When an O atom (bonded to 1 In, 1 Ga and 2 Zn; 2.58 Å from the defect) at an O vacancy holding one H (charge +1; as H on metal; the missing O was bonded to 3 In and 1 Zn; nearest metals In at 1.8 Å, In at 2.5 Å, In at 2.8 Å, In at 2.9 Å and Zn at 3.0 Å) in a-InGaZnO4 at a low density of 5.53 g/cm³ is calculated with HSE06 on r2SCAN geometries (remark: such values missed their lab check; a learned potential made the glass), the oxygen-17 quadrupolar coupling C_Q is 4.15 MHz.